Simulation summary

formula	symmetry	case	theory	result
monoclinic MoO3	No. 9	-	r2SCAN+U, an upper bound	E_nonpolar − E_polar 26.7 meV per atom; polarization switching barrier 44.8 meV per atom
Y5SiTe5	C2/m	-	r2SCAN+rVV10	formation enthalpy -1.6 eV/atom
rhombohedral MgHfWO6	No. 146	-	DFT (r2SCAN)	static dielectric constant ε0 25
tetragonal Li2HfPt2Ag(001) slab	No. 123	-	DFT (PBEsol)	γ_surf 1.0 J m⁻²
monoclinic Fe2CoNi8	No. 12	-	DFT (r2SCAN)	cell volume per atom 11 A^3/atom
W3C	R-3c	(10-14) surface	DFT (r2SCAN)	work function φ 4.2 eV
orthorhombic ScTeI	No. 59	-	r2SCAN+D4	net magnetic moment μ 0.0 μB per atom
4H-GaN	-	-	DFT (r2SCAN)	κL along the highest-κ direction at 300 K (r2SCAN, BTE) 183.52 W/(m·K)
RuRh3In4	Cmmm	-	r2SCAN+rVV10	rigidity modulus 85 GPa; elastic modulus (E) 220 GPa
tetragonal LaTcO5	No. 129	-	hybrid DFT (HSE06)	calculated smallest direct band-gap energy Eg,dir 3.18 eV; calculated fundamental gap including spin–orbit effects 3.09 eV
V3Cr3Ge2	Ia-3d	-	DFT (r2SCAN)	bulk modulus B 136 GPa
tetragonal Li2PdPtBe4	No. 123	-	DFT (r2SCAN)	calculated density 6.85 g/cm³; decomposition energy (negative if stable) 64 meV per atom; cohesive energy per atom 3.92 eV/atom; DOS at EF 0.29 per eV per atom
SrLu3GaSiO9	P21/c	-	DFT (r2SCAN)	calculated density 7.01 g/cm³; cohesive energy per atom 6.54 eV/atom
rhombohedral TiWRe2	No. 166	gap: HSE06, wavelength: 413, period: 100, width: 30, height: 150	r2SCAN, with independent particles	Re(ñ) of the film at 413 nm 3.97; thin-film extinction coefficient (k) at λ = 413 nm 2.96
CdAsP	I212121	temperature: 600, bands: hse06, carriers: holes, doping: 19	r2SCAN's bands fitted to HSE06's (with spin-orbit coupling)	electronic band gap used (HSE06 hybrid functional, spin-orbit effects included) 1.16 eV
orthorhombic Be3P2	No. 65	-	r2SCANh	net magnetic moment μ 0.0 μB per atom